r2SCAN run on amorphous Ga₂O₃, O atom (bonded to 3 Ga; 3.97 Å from the defect) at an O vacancy holding one H (charge +1; as H on metal; the missing O was bonded to 3 Ga; nearest metals Ga at 1.7 Å, Ga at 1.9 Å, Ga at 2.3 Å, Ga at 3.0 Å and Ga at 3.7 Å) (remark: such values missed their lab check; a learned potential made the glass) finished: ¹⁷O QCC (C_Q) = 5.50 MHz, electric field gradient asymmetry parameter = 0.27
r²SCAN on r²SCAN+rVV10 geometries run on clean MgO(100), C atom (bonded to N and 3 C; one of 2 alike) of intact adsorbed W(NtBu)2(NMe2)2, surface coverage 0.57 nm⁻² finished: Q_Bader of C (ground state) = 0.48 e, C Bader charge (core-hole state, incl. hole charge) = -0.65 e, ΔN_Bader of the adsorbate (core-hole state minus ground state, overestimates charge transfer) = 0.15
r²SCAN+rVV10 run on H-covered AlN(0001)-2×2 with N adatoms, neutral As atom on N's site, 1.00 nm² cell (remark: this method missed its lab check; includes a rearrangement of the surface) finished: segregation energy from the sixth atomic layer to an adatom's place (negative if favourable) = -4.47 eV, segregation energy from the sixth atomic layer to the second atomic layer (negative if favourable) = -4.87 eV, segregation energy from the sixth atomic layer to the fourth atomic layer (negative if favourable) = -0.42 eV
r²SCAN+rVV10 run on periodic (101) heterostructure of rutile-structured TiO₂ and GeO₂, 3/1 cation-layer period, stress-free, P21/c symmetry, axes of the parent rutile cell (remark: this method missed its lab check; undoped rutile TiO2 comes out much too soft) finished: soft-mode frequency (E ∥ a) = 69 1/cm, soft-mode frequency ωs in the b direction = 119 1/cm, frequency of the soft mode polarized along c = 69 1/cm, soft-mode fraction of the ionic dielectric tensor component ε_ion,aa = 0.40, relative contribution of the soft mode to the lattice dielectric constant along b = 0.30, c-axis soft-mode contribution normalized to the c-axis ionic dielectric constant = 0.35
HISS run on N substituting for O near the a-HfO₂/a-InGa₃Zn₂O₈ interface, mixed Ga/Hf/Zn coordination (1/1/1), 0.6 Å inside a-InGa₃Zn₂O₈ from interface 1 (remark: one site in one model; includes a wider rearrangement of the stack; not converged with the cell's size; an unsure charge correction; the same calculation in HSE06 missed its lab check) finished: U_eff (q = +4) = -0.55 eV
r²SCAN+rVV10 run on otherwise clean Si(001)-(2×1) with all first-layer atoms being Ge, reaction GeCl3* → GeCl2* + Cl* (decomposition of an adsorbed fragment; the group's Cl moves to a surface Ge atom that is two bonds from its site, and its Ge atom bonds to a surface Ge atom that is two bonds from its site) at the two atoms of one dimer (Ge-GeCl3 and Ge-Cl), surface supercell of 2.36 nm² (remark: not checked against measurements) finished: ΔEr to the product at the lowest-energy site found = -0.47 eV
r2SCAN run on amorphous In-Zn mixed oxide with a molar In-to-Zn ratio of 1:1, O atom (bonded to 2 In and 1 Zn; to 3 In and 1 Zn without the defect; 2.12 Å from the defect) at interstitial H (charge +1; as a hydroxyl; nearest metals In at 2.6 Å, In at 2.6 Å, In at 2.8 Å, Zn at 2.9 Å and Zn at 3.1 Å) (remark: such values missed their lab check; a learned potential made the glass) finished: ¹⁷O QCC (C_Q) = 3.61 MHz, electric field gradient asymmetry parameter = 0.75
transition-state theory on HSE06-D3(BJ)//r²SCAN+rVV10 run on amorphous InGaZnO4 with 6.9 OH per nm², reaction O-H* + O-TiCl3* → (O)2TiCl2* + HCl (later ligand exchange; following O-H* + TiCl4 → O-TiCl3* + HCl; the grafted Ti is bonded to one O and one OH of the surface), 1.16 nm² cell (remark: r2SCAN+rVV10 missed its lab check on barriers; one patch of a glass that a learned potential made; the products lie above the transition state) finished: log₁₀ k at 100 °C (barrier crossing, k in s⁻¹) = 5.9, log₁₀ k at 200 °C (barrier crossing, k in s⁻¹) = 7.4, log₁₀ k at 300 °C (barrier crossing, k in s⁻¹) = 8.3, log₁₀ k at 400 °C (barrier crossing, k in s⁻¹) = 9.0
rev-vdW-DF2 run on CC(O)CC(O)O adsorbate on Ir(100) (remark: this method missed its lab check) finished: formation energy (gas-phase references: CH₄, H₂O, H₂) = 5.68 eV
rev-vdW-DF2 on r²SCAN+rVV10 geometries run on SiOCN glass (H atomic fraction 11%, model stoichiometry Si₄₀O₄₀N₁₈C₁₀H₁₄), reaction Si-N + H2S → Si-SH + H-N of one molecule with one Si-N bond, for a single 1.72 Å bond selected for its low transition-state energy, attacked Si coordinated by 1 O and 3 N, leaving N by 1 H and 2 Si at 116° and 116° to that bond (remark: the same calculation in r2SCAN+rVV10 missed its lab check on reaction energies; the glass is a bond-switching model; the attacked bond doesn't fully break) finished: energy of the product minus that of the free molecule plus the empty glass = -0.07 eV
HSE06 on r²SCAN+rVV10 geometries run on Ba/Mo-codoped HfO₂ in the antipolar Pbca phase, 3.12 cation% Ba and 3.12 cation% Mo, stress-free, Hf₃₀BaMoO₆₄ SQS supercell, one configuration (remark: not checked against measurements) finished: relative energy with respect to the ferroelectric Pca2_1 phase = -13.2 meV per formula unit
r²SCAN+rVV10 on rescaled rev-vdW-DF2 geometries run on one magnesium atom incorporated on the scandium sublattice in the outermost plane of the scandium-terminated (010) face of ScSi, lattice parameters c < a < b (remark: the same calculation in rev-vdW-DF2 missed its lab check on pure metals) finished: E_f(Mg_Sc) with respect to solid Mg and Sc = 1.26 eV